Computed values

| compound | case | functional | remark | Rh 3d5/2 binding energy (referenced to the Fermi level, calibrated to one measured line) [eV] | E$_{B}$(Rh 3d5/2) − E$_{B}$(substrate Rh 3d5/2) [eV] | initial-state Rh 3d5/2 chemical shift referenced to the substrate signal [eV] | ΔBE_final(Rh 3d5/2) vs. substrate peak [eV] |
|---|---|---|---|---|---|---|---|
| bare Rh(111) | surface Rh atom (bonded to 9 Rh, and to Cl and W of the adsorbate; 0.1 Å above the adsorbate-free surface's top heavy atom) beside reacted WOCl4 (split into Cl2OW (on Rh) and 2 × Cl (on Rh)), coverage 1.01 per nm² | r2SCAN ΔSCF on r2SCAN+rVV10 geometries | its lab check passed, but had no case like this; other products may be lower | 307.12 | -0.10 | -0.23 | 0.13 |